{"formula": "Cu3Al5", "sg": "P2/m", "xc": "DFT-HSE06", "density of states within about 0.2 eV of the Fermi level [states/eV per atom]": 0.269}
{"formula": "NbPt2", "sg": "No. 71", "case": "+4.5% shear, axes [100] and [001]", "xc": "DFT-PBEsol", "density of states within about 0.2 eV of the Fermi level [states/eV per atom]": 0.534, "mean Fermi velocity [10⁵ m/s]": 6.255, "energy relative to the unstrained cell [meV/atom]": 8.189, "shear stress [GPa]": 3.724}
{"formula": "Ca2GaSi", "sg": "No. 38", "xc": "r2SCAN-L", "density of states within about 0.2 eV of the Fermi level [states/eV per atom]": 0.306, "mean Fermi velocity [10⁵ m/s]": 4.272}
{"formula": "AgSn2Sb", "sg": "No. 160", "xc": "BEEF-vdW", "density of states within about 0.2 eV of the Fermi level [states/eV per atom]": 0.494, "mean Fermi velocity [10⁵ m/s]": 8.319}
{"formula": "Ti2CN", "sg": "No. 194", "xc": "DFT-HSE06", "density of states within about 0.2 eV of the Fermi level [states/eV per atom]": 0.299}
{"formula": "NbReS3Se", "sg": "P3m1", "xc": "DFT-PBEsol", "density of states within about 0.2 eV of the Fermi level [states/eV per atom]": 0.723, "spin polarisation near the Fermi level [%]": 12.60, "largest spin moment on one atom [μB]": 0.355}
{"formula": "SrCuO2", "sg": "No. 63", "xc": "mTASK", "density of states within about 0.2 eV of the Fermi level [states/eV per atom]": 0.157}
{"formula": "HfCu2", "sg": "No. 191", "case": "+2.25% biaxial strain in (0001), no Poisson relaxation", "xc": "SG4", "density of states within about 0.2 eV of the Fermi level [states/eV per atom]": 0.530, "mean Fermi velocity [10⁵ m/s]": 4.335, "mean in-plane stress, positive in tension [GPa]": 7.249}
{"formula": "VPSe", "sg": "No. 71", "case": "in the NbPSe lattice", "xc": "DFT-r2SCAN", "density of states within about 0.2 eV of the Fermi level [states/eV per atom]": 0.463, "spin polarisation near the Fermi level [%]": 72.46, "largest spin moment on one atom [μB]": 1.134}
{"formula": "AuAl4Si", "sg": "No. 123", "xc": "r2SCAN+rVV10", "density of states within about 0.2 eV of the Fermi level [states/eV per atom]": 0.229}
{"formula": "MgLaNi2Ge2", "sg": "P-3m1", "case": "on the lattice of MgLaNi2Si2", "xc": "DFT-PBEsol", "density of states within about 0.2 eV of the Fermi level [states/eV per atom]": 0.631, "Drude plasma energy (mean over directions) [eV]": 4.417, "Drude plasma energy (in the basal plane) [eV]": 4.748, "Drude plasma energy (along c) [eV]": 3.668, "resistivity times mean free path, ρλ (mean over directions) [10⁻¹⁶ Ω m²]": 11.72, "resistivity times mean free path, ρλ (in the basal plane) [10⁻¹⁶ Ω m²]": 10.01}
{"formula": "ordered Hf0.5Ti0.5Ge2", "sg": "No. 38", "case": "+2.4% isotropic strain within the (001) plane", "xc": "LDA (VWN)", "density of states within about 0.2 eV of the Fermi level [states/eV per atom]": 0.358}